crystal & case & theory & remark & log10 of the rate constant in s⁻¹ (200 °C) & log10 of the rate constant in s⁻¹ (300 °C) & log10 of the rate constant in s⁻¹ (400 °C) \\
\hline
inward hopping of O at the Pt (111) facet & oxygen coverage 2.1 nm⁻², from the most favorable site on the surface to the most favorable one at most 2.15 Å beneath it & RPBE + harmonic transition-state theory on rescaled rev-vdW-DF2 geometries and vibrations & - & -22.9 & -16.6 & -12.2 \\
inward diffusion of C at the Al/Sc-terminated Al3Sc(111) surface & 1.1 C atoms/nm², from its most stable site on the surface to that up to 2.15 Å deep & rev-vdW-DF2 + harmonic transition-state theory & not checked against measurements & 5.7 & 6.9 & 7.8 \\